Calculated properties

According to r2SCAN+rVV10//rev-vdW-DF2, CH3CH(CH3)OH* → CH3C(CH3)OH* + H* on Ru(0001) precovered with 1.3 dmpd nm⁻² (1.59 nm² cell, dmpd: 2,4-dimethylpentadienyl) (remark: the same calculation in rev-vdW-DF2 missed its lab check on clean surfaces' barriers; any barrier to entering the layer is left out) has a TS energy vs. gas-phase reactant of -0.14 eV.
According to rev-vdW-DF2, the reaction MoCp2Cl2* → MoCpCl2* + (Cp)* on Mo(110) precovered with 9.1 NH per nm² (simulation cell of 1.75 nm² in the surface plane) (remark: this method missed its lab check on clean surfaces' barriers; the layer has a lower arrangement that the search missed; the layer rearranges into a higher form than its reference, and a lower one may exist; any barrier to entering the layer is left out; only an estimate, as no saddle converged) has a TS energy vs. gas-phase reactant of -0.80 eV.
At the optB88-vdW//rev-vdW-DF2 level, SiH2I2(ads) → SiHI2(ads) + H(ads) on C54 TiSi2(111) (Si termination, CH3 precoverage 10.3 nm⁻²) (simulation cell of 1.36 nm² in the surface plane) (remark: the same calculation in rev-vdW-DF2 missed its lab check on clean surfaces' barriers; the layer has a lower arrangement that the search missed; the surface itself rearranges; counts from the reactant's rearranged layer; may include a further rebuilding of the surface; the barrier may be too low, as DFT didn't follow the whole path) shows a TS energy vs. gas-phase reactant of 0.93 eV.
According to rev-vdW-DF2, the reaction Hf(CH3)2Cp2* → Hf(cyclo[CCHCHCHCH])(CH3)2(Cp)* + H* on Hf/N-terminated HfN(100) (remark: this method missed its lab check; the saddle has no imaginary mode on a rigid slab) has a TS energy vs. gas-phase reactant of -0.40 eV.